Relaxed structures from a DFT study of interstitial H near the interface of HfSiO4 on Si(001)

They can include metastable forms and reference structures, such as a clean host or a free molecule. Learned potentials proposed many of the starting structures, and made any amorphous part.

A periodic cell (H5Hf19O88Si123, charge -1), relaxed in r2SCAN:
235
Lattice="10.8885 0 0 0 10.8885 0 -1.2979 0.0441 32.6726" pbc="T T T"
O 9.259 1.433 0.142
O 1.213 3.941 0.069
O 3.599 6.821 0.066
Si 0.259 5.23 0.45
Si 4.834 5.776 0.418
Si 5.628 10.249 0.431
Si 8.116 2.506 0.627
Si 7.439 8.659 0.622
Si 10.362 0.348 0.685
Si 2.291 2.889 0.748
Si 2.554 7.93 0.713
Si 9.335 4.189 1.731
Si 6.487 1.246 1.757
Si 6.457 6.877 1.786
Si 3.846 9.535 1.846
Si 3.856 4.16 1.899
Si 9.197 9.577 1.883
Si 1.051 1.417 2.042
Si 1.11 6.735 2.055
Si 7.895 5.498 3.09
Si 2.476 0.004 3.232
Si 5.2 2.694 3.15
Si 10.566 8.18 3.225
Si 7.86 0.035 3.278
Si 10.588 2.852 3.288
Si 5.13 8.158 3.276
Si 2.513 5.438 3.382
Si 6.569 4.096 4.503
Si 3.814 1.395 4.58
Si 9.23 1.434 4.604
Si 9.197 6.827 4.572
Si 1.087 9.534 4.575
Si 6.504 9.542 4.621
Si 1.088 4.111 4.685
Si 3.829 6.837 4.698
Si 10.618 0.043 5.925
Si 5.152 0.034 5.967
Si 2.45 2.721 5.989
Si 7.885 2.78 5.961
Si 5.222 5.44 5.95
Si 10.584 5.497 5.967
Si 2.431 8.207 5.993
Si 7.867 8.181 5.973
Si 1.078 1.369 7.348
Si 6.524 1.405 7.31
Si 3.826 4.106 7.311
Si 9.246 4.125 7.345
Si 1.06 6.847 7.331
Si 9.254 9.567 7.293
Si 6.533 6.813 7.359
Si 3.794 9.571 7.354
Si 2.435 0.027 8.73
Si 7.887 0.033 8.658
Si -0.281 2.751 8.703
Si 5.178 2.76 8.681
Si 2.448 5.479 8.657
Si 7.899 5.471 8.731
Si -0.288 8.214 8.678
Si 5.155 8.191 8.709
Si 3.83 1.41 10.045
Si 1.108 4.127 10.042
Si 9.216 1.388 10.053
Si 6.517 4.107 10.079
Si 3.773 6.829 10.068
Si 9.26 6.863 10.063
Si 1.063 9.537 10.073
Si 6.547 9.563 10.051
Si 5.187 0.051 11.404
Si 7.851 2.727 11.448
Si 2.502 2.793 11.399
Si -0.25 5.504 11.399
Si 5.157 5.487 11.428
Si 7.894 8.201 11.439
Si -0.322 10.896 11.398
Si 2.415 8.18 11.456
Si 1.104 1.389 12.635
Si 9.239 4.152 12.704
Si 3.836 9.563 12.739
Si 3.843 4.135 12.841
Si 6.501 6.856 12.796
Si 9.224 9.566 12.835
Si 6.494 1.37 12.869
Si 1.061 6.824 12.865
Si -0.23 2.764 13.933
Si 2.442 0.055 14.012
Si 7.865 5.46 14.111
Si 2.493 5.494 14.217
Si -0.35 8.174 14.227
Si 5.198 8.285 14.172
Si 7.814 10.85 14.241
Si 5.16 2.763 14.268
Si 9.313 1.441 15.282
Si 1.078 4.04 15.404
Si 1.157 9.576 15.415
Si 3.676 1.375 15.521
Si 6.61 4.106 15.61
Si 3.895 6.886 15.563
Si 9.065 6.858 15.574
Si 6.572 9.439 15.757
Si -0.127 0.209 16.613
Si -0.465 5.292 16.584
Si 8.374 2.966 16.782
Si 5.622 5.877 16.797
Si 2.748 8.525 16.824
Si 4.928 10.771 16.811
Si 2.022 2.452 16.88
O 9.437 4.144 17.235
Si 7.358 7.451 17.267
O 0.894 1.295 17.392
O 3.847 9.644 17.531
H 9.975 10.346 17.618
O 0.385 6.134 17.683
O 5.346 0.83 18.095
O 8.185 2.042 18.083
H 5.107 5.403 18.104
H 8.011 6.264 18.295
O 2.084 8.189 18.285
O 2.382 2.999 18.362
O 7.202 8.3 18.676
Hf 0.566 7.145 19.316
O 3.126 0.64 19.602
Si 4.763 0.994 19.585
O 9.877 8.551 19.708
O -0.349 0.448 19.816
Hf 8.811 1.736 19.936
Hf 1.486 2.085 19.936
Hf 3.175 9.408 19.861
O 9.818 5.9 19.994
O -0.145 3.253 20.111
O 4.12 7.729 20.13
O 5.059 2.444 20.212
O 4.289 5.044 20.24
Hf 8.146 7.317 20.177
O 7.476 0.416 20.289
O 1.236 9.214 20.31
O 8.301 3.653 20.433
O 1.91 6.247 20.365
Si -0.271 9.829 20.464
O 5.174 10.534 20.454
Si 9.699 4.402 20.683
Si 3.483 6.361 20.756
Si 4.199 3.609 20.981
O 2.662 3.153 21.072
O 7.614 9.005 21.268
Si 6.606 10.352 21.404
O 7.009 6.252 21.581
O 1.358 0.948 21.868
O 3.143 9.758 22.037
O -0.653 9.897 22.033
O 9.302 1.662 22.099
O 9.962 4.718 22.262
O 3.607 6.539 22.339
O 9.281 7.358 22.29
O 4.872 3.88 22.466
O 6.884 0.545 22.639
O 5.719 9.224 22.567
Si 2.642 0.294 22.691
O 3.814 1.348 22.91
Si 7.978 1.655 23.104
Hf 7.366 7.992 23.119
Hf 6.524 5.069 23.244
Si 9.651 6.038 23.159
Hf -0.214 0.39 23.273
Hf 4.13 8.188 23.297
O 7.26 3.083 23.351
O 5.74 6.954 23.86
O 8.232 5.88 23.983
O 2.062 7.995 23.997
O 0.021 6.186 24.149
O 1.826 10.899 24.08
Hf 4.61 2.67 24.157
O 8.87 0.983 24.336
O 7.841 9.107 24.629
Si 1.323 6.813 24.848
O -0.252 10.013 24.929
O 5.678 1.276 25.004
O 5.625 4.391 25.143
O 2.423 5.66 25.188
O 3.959 9.195 25.154
O 3.045 3.116 25.297
Hf 1.72 9.427 25.681
Hf 8.839 10.299 25.758
Si 2.539 4.381 26.173
O 0.948 7.672 26.173
Si 5.902 1.084 26.567
Si 4.515 9.258 26.678
O 7.434 0.654 26.911
O -1.063 1.17 26.935
O 1.083 4.251 26.909
O 5.652 8.163 27.055
O 5.04 10.725 27.075
Hf 5.716 4.418 27.16
O 1.207 10.623 27.191
O 5.633 2.489 27.287
O 3.595 4.609 27.421
O 8.98 9.166 27.386
O 3.159 9.081 27.529
O 7.632 4.711 27.709
Si 0.206 0.763 27.794
O 1.127 2.001 28.384
O 5.197 6.13 28.627
Si 5.804 7.64 28.607
Hf 8.408 1.082 28.654
Hf 0.605 4.086 28.752
O 9.573 3.202 28.863
Si 8.477 8.882 28.884
Si 8.649 4.593 28.96
O -0.919 5.606 29.04
O 7.389 7.668 28.982
O 3.53 0.83 29.058
O -0.587 0.283 29.163
O 5.247 3.788 29.55
O 7.845 10.255 29.456
Si 2.302 1.685 29.568
O 1.623 5.709 29.619
O 4.913 8.548 29.587
Hf 3.352 9.757 29.643
Hf 3.691 5.032 29.674
O 7.184 2.064 29.774
O -1.083 8.497 29.805
O 2.407 3.3 29.873
O 1.615 8.767 29.917
O 7.727 4.546 30.305
Si 6.557 3.39 30.415
Hf 0.181 7.007 30.378
O 1.563 0.674 30.609
Hf 0.193 10.095 30.727
O 3.974 5.389 31.57
O 3.849 10.252 31.553
O -0.941 6.093 31.712
H 6.573 8.296 31.929
O 6.133 3.191 31.956
O 0.405 8.421 32.048
O -1.04 10.786 32.041
H 1.699 2.232 32.329

A periodic cell (H5Hf19O88Si123, charge +1), relaxed in HSE06:
235
Lattice="10.8885 0 0 0 10.8885 0 -1.2979 0.0441 32.6726" pbc="T T T"
O 1.197 3.949 0.089
O 3.593 6.822 0.09
O 9.246 1.434 0.15
Si 0.242 5.231 0.477
Si 4.82 5.778 0.459
Si 5.626 10.253 0.467
Si 8.103 2.501 0.635
Si 7.426 8.661 0.648
Si 10.348 0.353 0.699
Si 2.549 7.93 0.733
Si 2.272 2.896 0.763
Si 9.32 4.186 1.74
Si 6.482 1.245 1.776
Si 6.448 6.88 1.808
Si 3.84 4.156 1.919
Si 3.84 9.534 1.865
Si 9.187 9.581 1.897
Si 1.038 1.419 2.055
Si 1.1 6.737 2.071
Si 7.887 5.496 3.097
Si 2.467 0.005 3.237
Si 5.192 2.693 3.159
Si 10.557 8.184 3.232
Si 7.855 0.036 3.29
Si 10.575 2.853 3.296
Si 5.123 8.158 3.29
Si 2.504 5.439 3.394
Si 6.564 4.093 4.504
Si 3.808 1.392 4.581
Si 9.224 1.434 4.61
Si 9.191 6.824 4.571
Si 1.082 9.533 4.576
Si 6.5 9.54 4.626
Si 1.078 4.109 4.689
Si 3.822 6.835 4.706
Si 10.616 0.041 5.92
Si 5.22 5.436 5.945
Si 5.147 0.032 5.963
Si 2.445 2.718 5.983
Si 7.879 2.778 5.96
Si 10.577 5.497 5.963
Si 2.425 8.206 5.991
Si 7.865 8.175 5.967
Si 1.078 1.363 7.338
Si 6.52 1.4 7.302
Si 3.825 4.101 7.298
Si 9.242 4.123 7.336
Si 1.056 6.843 7.321
Si 6.533 6.806 7.348
Si 3.792 9.568 7.345
Si 9.255 9.559 7.279
Si 7.888 0.023 8.635
Si 2.447 5.473 8.634
Si 2.436 0.025 8.716
Si -0.281 2.747 8.681
Si 5.174 2.756 8.666
Si 7.896 5.465 8.719
Si -0.288 8.211 8.664
Si 5.158 8.185 8.687
Si 3.829 1.407 10.03
Si 9.22 1.376 10.019
Si 1.112 4.119 10.014
Si 3.776 6.822 10.035
Si 9.26 6.859 10.042
Si 6.55 9.554 10.026
Si 6.514 4.098 10.061
Si 1.069 9.533 10.054
Si 5.196 0.044 11.373
Si 7.854 2.704 11.41
Si 2.498 2.788 11.379
Si -0.244 5.495 11.359
Si 5.146 5.478 11.396
Si 2.429 8.172 11.421
Si 7.896 8.198 11.414
Si -0.313 10.901 11.367
Si 1.107 1.385 12.62
Si 9.254 4.121 12.646
Si 3.844 9.564 12.703
Si 6.497 1.358 12.839
Si 3.839 4.128 12.817
Si 1.078 6.81 12.812
Si 6.503 6.837 12.75
Si 9.24 9.568 12.793
Si -0.23 2.761 13.915
Si 2.456 0.051 13.984
Si 7.861 5.404 14.023
Si -0.309 8.182 14.149
Si 5.185 8.256 14.124
Si 5.163 2.753 14.228
Si 2.478 5.482 14.188
Si 7.858 10.87 14.207
Si 9.325 1.456 15.296
Si 1.062 4.04 15.396
Si 9.096 6.828 15.405
Si 1.173 9.573 15.38
Si 3.678 1.386 15.492
Si 3.878 6.879 15.521
Si 6.618 4.079 15.56
Si 6.534 9.496 15.681
Si -0.495 5.305 16.549
Si -0.103 0.202 16.584
Si 5.64 5.883 16.689
Si 8.368 2.981 16.793
Si 2.769 8.537 16.79
Si 4.912 10.802 16.816
Si 2.019 2.45 16.863
Si 7.342 7.54 16.87
O 9.371 4.216 17.239
O 0.914 1.277 17.381
O 3.864 9.654 17.533
O 0.32 6.184 17.648
H 10.007 10.337 17.598
O 5.359 0.835 18.112
O 8.214 2.107 18.147
H 5.257 5.529 18.08
O 2.118 8.204 18.262
O 2.373 2.989 18.355
O 7.666 7.503 18.488
Hf 0.629 7.166 19.263
O 3.157 0.652 19.624
Si 4.786 1.004 19.604
O -0.321 0.386 19.804
O 9.941 8.521 19.774
Hf 3.224 9.399 19.841
Hf 8.875 1.58 19.927
Hf 1.545 2.079 19.938
O 9.873 5.871 20.011
O -0.18 3.195 20.145
O 4.161 7.719 20.097
O 7.542 0.289 20.272
O 5.098 2.443 20.256
O 4.351 5.03 20.277
O 1.962 6.22 20.288
Hf 8.259 7.267 20.348
O 1.299 9.196 20.318
O 8.339 3.719 20.417
Si -0.202 9.792 20.508
O 5.207 10.533 20.453
H 7.554 4.237 20.651
Si 9.823 4.417 20.738
Si 3.517 6.356 20.733
Si 4.227 3.607 21.032
O 2.685 3.165 21.07
O 7.573 8.924 21.264
Si 6.606 10.314 21.438
O 7.128 6.022 21.563
O 1.376 0.928 21.854
O 9.295 1.664 22.03
O 3.181 9.76 22.036
O -0.622 9.888 22.053
O 9.971 4.712 22.314
O 3.595 6.572 22.31
O 9.278 7.339 22.346
O 4.877 3.864 22.526
O 6.91 0.568 22.602
O 5.745 9.242 22.601
Si 2.656 0.288 22.691
O 3.8 1.364 22.917
Si 8.013 1.66 23.082
Si 9.65 6.029 23.235
Hf 7.365 8.001 23.216
Hf -0.177 0.376 23.308
O 7.366 3.12 23.289
Hf 4.108 8.203 23.304
Hf 6.529 5.018 23.379
O 5.746 6.949 23.831
O 2.079 7.983 24.022
O 8.237 5.906 24.057
O 1.835 10.886 24.072
Hf 4.506 2.679 24.233
O 0.036 6.183 24.178
O 8.914 1.002 24.299
O 7.84 9.16 24.642
Si 1.333 6.818 24.886
O -0.25 10.033 24.935
O 5.661 1.321 25.001
O 3.978 9.193 25.146
O 5.608 4.355 25.168
O 2.418 5.659 25.223
O 2.953 3.113 25.353
Hf 1.749 9.428 25.732
Hf 8.86 10.34 25.805
Si 2.493 4.396 26.234
O 0.941 7.687 26.188
Si 5.9 1.094 26.564
Si 4.516 9.257 26.681
O 7.44 0.699 26.899
O -1.069 1.171 26.944
O 1.041 4.292 26.956
O 5.621 8.137 27.053
O 5.069 10.713 27.052
O 1.184 10.652 27.18
O 5.588 2.481 27.29
Hf 5.686 4.408 27.258
O 8.964 9.175 27.391
O 3.569 4.615 27.452
O 3.133 9.119 27.486
O 7.608 4.7 27.745
Si 0.198 0.782 27.818
O 1.118 2.018 28.397
Si 5.779 7.648 28.618
Hf 8.397 1.104 28.679
O 5.167 6.142 28.659
Hf 0.579 4.093 28.802
O 9.55 3.195 28.889
Si 8.463 8.891 28.896
Si 8.63 4.585 28.995
O 7.365 7.69 28.979
O 3.523 0.845 29.057
O -0.941 5.592 29.074
O -0.597 0.302 29.176
O 7.837 10.269 29.449
O 5.246 3.816 29.535
Si 2.298 1.694 29.576
O 4.885 8.578 29.562
Hf 3.657 5.045 29.733
O 1.599 5.71 29.662
Hf 3.341 9.795 29.703
O 7.151 2.076 29.767
O -1.098 8.506 29.812
O 2.396 3.305 29.892
O 1.608 8.794 29.928
O 7.709 4.541 30.333
Si 6.535 3.393 30.433
Hf 0.155 7.015 30.422
O 1.571 0.665 30.602
Hf 0.179 10.101 30.747
O 3.961 5.38 31.61
O 3.851 10.267 31.583
O -0.961 6.1 31.74
O 6.105 3.177 31.962
H 6.551 8.305 31.951
O 0.406 8.422 32.058
O -1.047 10.791 32.057
H 1.668 2.242 32.333

A periodic cell (H5Hf19O88Si123, net moment 1 μB), relaxed in HSE06:
235
Lattice="10.8885 0 0 0 10.8885 0 -1.2979 0.0441 32.6726" pbc="T T T"
O 1.204 3.939 0.106
O 3.606 6.821 0.108
O 9.259 1.43 0.173
Si 0.255 5.227 0.482
Si 4.834 5.773 0.455
Si 5.631 10.247 0.468
Si 8.116 2.501 0.648
Si 10.357 0.346 0.717
Si 2.557 7.927 0.742
Si 7.435 8.658 0.655
Si 2.284 2.889 0.775
Si 6.491 1.24 1.78
Si 9.335 4.183 1.753
Si 6.459 6.874 1.813
Si 3.853 4.154 1.923
Si 3.85 9.529 1.875
Si 9.193 9.574 1.91
Si 1.05 1.413 2.069
Si 1.111 6.731 2.079
Si 7.898 5.493 3.106
Si 5.202 2.688 3.163
Si 10.567 8.176 3.239
Si 2.479 10.887 3.249
Si 7.861 0.031 3.298
Si 10.588 2.849 3.307
Si 5.133 8.151 3.296
Si 2.515 5.433 3.4
Si 6.574 4.088 4.509
Si 3.82 1.388 4.59
Si 9.233 1.428 4.616
Si 9.203 6.821 4.581
Si 1.091 9.526 4.583
Si 6.508 9.534 4.634
Si 1.091 4.104 4.697
Si 3.832 6.829 4.711
Si 10.624 0.034 5.924
Si 5.157 0.027 5.971
Si 2.456 2.713 5.991
Si 7.888 2.773 5.965
Si 5.228 5.429 5.95
Si 10.589 5.492 5.971
Si 2.434 8.199 5.997
Si 7.875 8.173 5.976
Si 1.086 1.355 7.339
Si 6.53 1.396 7.31
Si 3.835 4.096 7.308
Si 9.252 4.116 7.34
Si 1.068 6.838 7.33
Si 6.544 6.798 7.349
Si 3.801 9.561 7.348
Si 9.262 9.559 7.29
Si 7.897 0.026 8.649
Si 2.46 5.469 8.647
Si 2.443 0.017 8.718
Si -0.272 2.738 8.682
Si 5.184 2.75 8.676
Si 7.902 5.456 8.722
Si -0.283 8.205 8.668
Si 5.17 8.179 8.686
Si 3.836 1.398 10.031
Si 9.229 1.384 10.035
Si 1.117 4.107 10.013
Si 3.801 6.817 10.043
Si 9.262 6.851 10.041
Si 6.555 9.549 10.028
Si 6.526 4.091 10.073
Si 1.074 9.526 10.053
Si 5.198 0.034 11.375
Si 7.865 2.715 11.438
Si 2.507 2.782 11.378
Si -0.247 5.479 11.351
Si 5.17 5.473 11.416
Si 2.443 8.168 11.412
Si 7.899 8.191 11.414
Si -0.305 10.895 11.369
Si 1.113 1.381 12.617
Si 9.254 4.15 12.688
Si 3.839 9.563 12.708
Si 6.503 1.343 12.842
Si 3.85 4.117 12.817
Si 1.094 6.787 12.774
Si 6.519 6.845 12.78
Si 9.246 9.553 12.784
Si -0.234 2.746 13.909
Si 2.461 0.057 13.992
Si 7.883 5.46 14.1
Si -0.272 8.163 14.095
Si 5.159 8.24 14.13
Si 5.178 2.746 14.226
Si 2.469 5.462 14.174
Si 7.853 10.837 14.206
Si 9.311 1.439 15.273
Si 1.066 4.013 15.382
Si 1.164 9.561 15.353
Si 3.69 1.389 15.495
Si 3.836 6.866 15.522
Si 6.618 4.081 15.567
Si 9.211 6.963 15.59
Si 6.503 9.47 15.678
Si -0.122 0.18 16.56
Si -0.448 5.269 16.589
Si 5.538 5.811 16.716
H 9.545 8.03 16.696
Si 8.362 2.957 16.78
Si 2.726 8.53 16.801
Si 4.89 10.783 16.821
Si 2.018 2.432 16.864
Si 7.18 7.504 16.923
O 9.375 4.184 17.206
O 0.917 1.249 17.306
O 3.831 9.64 17.508
H 10.005 10.337 17.597
O 0.418 6.027 17.729
O 5.345 0.801 18.114
O 8.204 2.049 18.094
H 5.116 5.412 18.078
O 2.052 8.204 18.255
O 2.347 2.961 18.355
O 7.549 7.511 18.514
Hf 0.58 7.147 19.287
O 3.145 0.647 19.624
Si 4.776 1 19.61
O -0.338 0.448 19.825
O 9.905 8.55 19.763
Hf 3.181 9.422 19.889
Hf 8.822 1.723 19.954
Hf 1.514 2.108 19.987
O 9.789 5.886 20.002
O 4.135 7.737 20.072
O 5.075 2.454 20.222
O -0.128 3.26 20.152
O 7.489 0.396 20.308
O 4.318 5.056 20.261
O 1.932 6.28 20.345
O 1.26 9.23 20.315
O 8.316 3.638 20.449
Hf 8.228 7.291 20.367
Si -0.243 9.839 20.489
O 5.188 10.544 20.483
Si 9.703 4.391 20.718
Si 3.505 6.385 20.738
Si 4.236 3.626 21.01
O 2.698 3.178 21.092
O 7.584 8.99 21.274
Si 6.611 10.367 21.447
O 7.044 6.233 21.67
O 1.376 0.952 21.885
O 9.32 1.654 22.107
O 3.158 9.764 22.053
O -0.627 9.903 22.051
O 9.95 4.74 22.289
O 3.627 6.597 22.313
O 9.281 7.363 22.349
O 4.9 3.878 22.501
O 5.731 9.249 22.616
Si 2.651 0.296 22.713
O 6.909 0.568 22.661
O 3.811 1.356 22.936
Si 8.013 1.668 23.126
Si 9.653 6.039 23.218
Hf 7.341 8.007 23.2
Hf -0.197 0.387 23.305
Hf 6.551 5.039 23.335
Hf 4.128 8.202 23.341
O 7.334 3.108 23.372
O 5.735 6.969 23.904
O 2.082 7.988 24.038
O 8.247 5.899 24.056
O 1.83 10.894 24.093
Hf 4.558 2.686 24.205
O 0.039 6.188 24.174
O 8.901 0.993 24.351
O 7.846 9.131 24.672
Si 1.331 6.818 24.889
O 5.659 1.316 25.031
O -0.248 10.027 24.952
O 5.619 4.382 25.17
O 2.422 5.664 25.232
O 3.954 9.216 25.187
O 3.003 3.124 25.338
Hf 1.725 9.436 25.724
Hf 8.853 10.321 25.804
Si 2.52 4.39 26.223
O 0.942 7.684 26.198
Si 5.901 1.101 26.589
Si 4.507 9.28 26.712
O 7.433 0.674 26.926
O -1.071 1.175 26.972
O 1.07 4.267 26.954
O 5.628 8.173 27.083
O 5.046 10.741 27.093
Hf 5.708 4.425 27.218
O 1.189 10.645 27.206
O 5.63 2.499 27.314
O 8.976 9.181 27.421
O 3.587 4.61 27.455
O 3.142 9.115 27.545
O 7.624 4.718 27.746
Si 0.198 0.775 27.833
O 1.117 2.01 28.419
Si 5.785 7.652 28.634
Hf 8.399 1.093 28.687
O 5.18 6.142 28.653
Hf 0.591 4.091 28.795
O 9.562 3.206 28.893
Si 8.467 8.893 28.916
Si 8.641 4.594 28.994
O 7.369 7.689 29.002
O 3.519 0.839 29.093
O -0.928 5.602 29.078
O -0.596 0.295 29.196
O 7.839 10.266 29.482
Si 2.293 1.69 29.601
O 5.252 3.812 29.568
O 4.891 8.556 29.605
Hf 3.676 5.037 29.719
O 1.61 5.71 29.66
Hf 3.342 9.775 29.695
O 7.173 2.076 29.794
O -1.097 8.501 29.837
O 2.398 3.304 29.902
O 1.604 8.784 29.944
O 7.722 4.549 30.337
Si 6.552 3.398 30.444
Hf 0.166 7.01 30.416
O 1.558 0.673 30.634
Hf 0.182 10.097 30.759
O 3.967 5.384 31.608
O 3.848 10.259 31.593
O -0.944 6.092 31.748
O 6.131 3.188 31.98
H 6.567 8.3 31.961
O 0.413 8.416 32.074
O -1.041 10.777 32.081
H 1.681 2.234 32.349

A periodic cell (H5Hf19O88Si123, net moment 1 μB), relaxed in HSE06:
235
Lattice="10.8885 0 0 0 10.8885 0 -1.2979 0.0441 32.6726" pbc="T T T"
O 1.188 3.937 0.097
O 3.59 6.816 0.099
O 9.245 1.426 0.163
Si 4.82 5.772 0.446
Si 0.243 5.228 0.471
Si 5.62 10.247 0.463
Si 8.105 2.5 0.638
Si 7.421 8.655 0.647
Si 10.346 0.344 0.706
Si 2.546 7.926 0.735
Si 2.268 2.887 0.766
Si 9.321 4.184 1.741
Si 6.477 1.24 1.771
Si 6.443 6.872 1.806
Si 3.838 4.152 1.912
Si 3.837 9.528 1.866
Si 9.18 9.572 1.899
Si 1.034 1.412 2.061
Si 1.095 6.731 2.07
Si 7.88 5.488 3.095
Si 5.184 2.684 3.154
Si 10.548 8.173 3.231
Si 2.461 10.883 3.239
Si 7.845 0.028 3.287
Si 10.57 2.848 3.297
Si 5.116 8.149 3.287
Si 2.497 5.429 3.389
Si 6.554 4.085 4.499
Si 3.8 1.385 4.58
Si 9.214 1.426 4.605
Si 9.181 6.816 4.571
Si 1.072 9.524 4.574
Si 6.491 9.532 4.623
Si 1.072 4.102 4.687
Si 3.811 6.828 4.7
Si 10.603 0.032 5.915
Si 5.205 5.426 5.938
Si 5.136 0.022 5.96
Si 2.434 2.708 5.98
Si 7.867 2.768 5.953
Si 10.566 5.487 5.96
Si 2.413 8.195 5.987
Si 7.853 8.167 5.965
Si 1.062 1.353 7.331
Si 6.509 1.39 7.297
Si 3.811 4.093 7.294
Si 9.228 4.111 7.329
Si 1.043 6.834 7.317
Si 6.515 6.797 7.34
Si 3.777 9.558 7.339
Si 9.241 9.552 7.276
Si 7.873 0.014 8.634
Si 2.43 5.462 8.631
Si 2.418 0.013 8.708
Si -0.299 2.733 8.676
Si 5.161 2.745 8.657
Si 7.873 5.452 8.707
Si -0.304 8.201 8.658
Si 5.139 8.175 8.682
Si 3.812 1.398 10.015
Si 9.203 1.367 10.021
Si 1.089 4.106 10.006
Si 3.759 6.811 10.031
Si 9.233 6.846 10.023
Si 1.051 9.522 10.048
Si 6.53 9.545 10.02
Si 6.498 4.084 10.056
Si -0.282 5.477 11.341
Si 5.171 0.036 11.362
Si 7.835 2.696 11.413
Si 2.481 2.775 11.364
Si 5.129 5.464 11.39
Si 2.406 8.158 11.416
Si 7.874 8.181 11.402
Si -0.331 10.886 11.366
Si 1.097 1.371 12.609
Si 9.228 4.116 12.654
Si 6.491 6.815 12.745
Si 3.824 9.551 12.692
Si 6.468 1.349 12.835
Si 3.814 4.117 12.804
Si 1.034 6.795 12.784
Si 9.215 9.545 12.782
Si -0.24 2.749 13.901
Si 2.439 0.033 13.981
Si 7.839 5.401 14.047
Si -0.34 8.158 14.143
Si 5.171 8.233 14.107
Si 5.128 2.744 14.225
Si 2.431 5.466 14.154
Si 7.826 10.843 14.19
Si 9.317 1.414 15.25
Si 1.043 4.031 15.389
Si 9.072 6.827 15.437
Si 3.762 6.936 15.431
Si 1.141 9.551 15.36
Si 3.655 1.375 15.487
Si 6.613 4.029 15.556
Si 6.492 9.472 15.667
Si -0.135 0.173 16.56
Si -0.506 5.293 16.559
Si 8.375 2.922 16.754
Si 2.72 8.537 16.8
Si 4.883 10.787 16.81
Si 1.993 2.433 16.856
Si 7.329 7.58 16.923
O 9.364 4.172 17.189
Si 6.016 5.605 17.178
O 0.891 1.255 17.301
O 3.829 9.644 17.504
H 4.608 5.7 17.63
H 9.987 10.324 17.593
O 0.304 6.152 17.67
O 5.35 0.805 18.099
O 8.225 2.035 18.084
O 2.338 2.962 18.343
O 2.068 8.195 18.255
H 6.762 5.094 18.375
O 7.681 7.722 18.517
Hf 0.595 7.158 19.289
O 3.163 0.659 19.62
Si 4.794 1.009 19.599
O -0.309 0.46 19.83
O 9.953 8.563 19.786
Hf 8.841 1.731 19.948
Hf 3.215 9.432 19.887
Hf 1.529 2.119 19.992
O 9.806 5.896 20.006
O 4.16 7.741 20.056
O 5.099 2.461 20.21
O -0.109 3.275 20.156
O 4.354 5.064 20.245
O 7.502 0.412 20.308
O 1.961 6.259 20.307
O 1.299 9.243 20.318
O 8.333 3.641 20.447
Hf 8.262 7.329 20.368
Si -0.2 9.856 20.503
O 5.207 10.552 20.473
Si 9.715 4.401 20.721
Si 3.529 6.386 20.717
Si 4.264 3.636 20.997
O 2.724 3.193 21.081
O 7.617 9.017 21.292
Si 6.628 10.381 21.448
O 7.064 6.256 21.663
O 1.397 0.968 21.887
O 9.338 1.662 22.105
O 3.18 9.777 22.052
O -0.589 9.915 22.063
O 9.957 4.75 22.293
O 3.635 6.61 22.293
O 9.303 7.38 22.353
O 4.921 3.889 22.49
O 5.744 9.258 22.608
Si 2.671 0.308 22.714
O 6.921 0.584 22.662
O 3.83 1.369 22.929
Si 8.03 1.682 23.122
Si 9.666 6.052 23.219
Hf 7.355 8.018 23.2
Hf -0.177 0.408 23.312
Hf 6.568 5.054 23.322
Hf 4.141 8.207 23.334
O 7.355 3.125 23.367
O 5.744 6.976 23.895
O 2.095 7.997 24.033
O 8.258 5.918 24.055
O 1.85 10.908 24.094
Hf 4.572 2.701 24.198
O 0.053 6.194 24.174
O 8.916 1.009 24.351
O 7.854 9.146 24.672
Si 1.343 6.828 24.886
O 5.67 1.329 25.024
O -0.233 10.043 24.954
O 5.631 4.394 25.162
O 2.434 5.675 25.229
O 3.968 9.225 25.179
O 3.014 3.134 25.329
Hf 1.739 9.446 25.722
Hf 8.864 10.335 25.801
Si 2.527 4.397 26.216
O 0.954 7.694 26.194
Si 5.909 1.113 26.582
Si 4.519 9.289 26.704
O 7.442 0.687 26.921
O 1.076 4.272 26.945
O -1.062 1.183 26.968
O 5.637 8.182 27.078
O 5.055 10.751 27.085
Hf 5.714 4.436 27.21
O 1.196 10.647 27.21
O 5.635 2.51 27.306
O 3.593 4.617 27.45
O 8.98 9.192 27.417
O 3.153 9.125 27.535
O 7.628 4.726 27.742
Si 0.204 0.78 27.831
O 1.123 2.017 28.413
O 5.183 6.152 28.647
Si 5.789 7.661 28.629
Hf 8.405 1.101 28.683
Hf 0.595 4.097 28.786
O 9.565 3.212 28.889
Si 8.47 8.902 28.911
Si 8.644 4.6 28.991
O 7.373 7.698 28.999
O 3.526 0.847 29.086
O -0.925 5.607 29.07
O -0.591 0.303 29.193
O 7.843 10.275 29.478
Si 2.299 1.697 29.594
O 5.255 3.821 29.559
O 4.893 8.566 29.599
Hf 3.679 5.044 29.71
O 1.612 5.716 29.651
Hf 3.342 9.783 29.687
O 7.175 2.083 29.787
O -1.094 8.508 29.831
O 2.402 3.311 29.897
O 1.605 8.787 29.938
O 7.725 4.554 30.333
Si 6.552 3.404 30.436
Hf 0.166 7.014 30.41
O 1.565 0.674 30.623
Hf 0.183 10.101 30.754
O 3.962 5.388 31.601
O 3.843 10.261 31.586
O -0.948 6.095 31.739
O 6.125 3.19 31.97
H 6.549 8.297 31.953
O 0.406 8.42 32.066
O -1.044 10.782 32.072
H 1.664 2.231 32.34
